Task: estimate the r²SCAN+U+rVV10 result for the (120) facet of MoZnO₄ (P2/c, no. 13).
Answer: surface energy 0.94 J/m²

Task: estimate the DFT-r2SCAN result for the (321) facet of Cd₁₂Mg₃SrTe₁₆ (I4̄3m, no. 217) (remark: perhaps lowered by a distortion).
Answer: surface energy 0.39 J/m²

Q: What does DFT-r2SCAN give for the (01-12) surface of Sr3Al2O6 (R-3)?
A: The surface energy is 1.16 J/m².

Q: What does DFT-r2SCAN give for the (10-1) surface of Ag4In3(AsSe6O24)(SeO4)2 (C2/m)?
A: The surface energy is 0.34 J/m².

Q: What does DFT-r2SCAN give for the (130) facet of GaHf₄N₂ (Cmcm, no. 63)?
A: The surface energy is 1.73 J/m².

Task: estimate the DFT-r2SCAN result for the (301) facet of CrHoO₃ (Pnma, no. 62) (remark: may be polar).
Answer: surface energy 1.95 J/m²

Q: What does DFT-r2SCAN give for the (310) facet of La₃As₄ (I4̄3d, no. 220) (remark: perhaps lowered by a distortion)?
A: The surface energy is 0.44 J/m².

Q: What does r²SCAN+rVV10 give for the (301) facet of InSc₃S (Pnma, no. 62)?
A: The surface energy is 1.28 J/m².